Simulation summary

- the reaction PhEt* + O* → cyclo[C(CHCH3)CHCHCHCHCH]* + OH* on Mo(111), PhEt: ethylbenzene: optB88-vdW//rev-vdW-DF2 (remark: the same calculation in rev-vdW-DF2 missed its lab check) activation energy E_a (reference: reactants adsorbed separately) 0.74 eV
- reaction PhEt* + O* → cyclo[C(CHCH3)CHCHCHCHCH]* + OH* on Ru(0001), PhEt: ethylbenzene: optB88-vdW//rev-vdW-DF2 (remark: the same calculation in rev-vdW-DF2 missed its lab check; a lower path, on which other bonds change too, may exist) activation energy E_a (reference: reactants adsorbed separately) 1.41 eV